- ZrAuAl in F-43m: r2SCAN meta-GGA cell volume per atom 20.8 Å³/atom
- BaMo3O10 in P21/c: HSE06 hybrid DFT cell volume per atom 14.2 Å³/atom
- Sc3Zr3IrSb2 in P-62m: DFT (PBEsol) cell volume per atom 21.5 Å³/atom
- Al2TiTe5 in P2_1/m, No. 11: r2SCAN+rVV10 cell volume per atom 31.5 Å³/atom